Simulation summary

Ba2HgBi (Fm-3m, no. 225); PBEsol, Reuss's bound at 300 K; B_R (300 K, PBEsol) 27.1 GPa
GaSn7 (P-43m, no. 215); PBEsol, Reuss's bound at 300 K; B_R (300 K, PBEsol) 41.1 GPa